We ran PBEsol on diffusion of the interstitial B along the (103)[010] symmetric tilt grain boundary in C11b MoSi2 (remark: not checked against measurements) and found that its segregation energy from the same defect in bulk MoSi2 (negative if bound) is -0.56 eV.
We ran PBEsol on diffusion of the pair of substitutional Ti and a vacancy on Si sites along the coincidence interface of tetragonal MoSi2(110) with Ti-terminated TiN(111) (matched at 4:9 surface cells, rotated by 0.1°, TiN strained by 0.9% and 0.6%) (remark: the same calculation in r2SCAN missed its lab check; an idealized interface) and found that its segregation energy from the same defect in bulk MoSi2 (negative if bound) is -0.81 eV.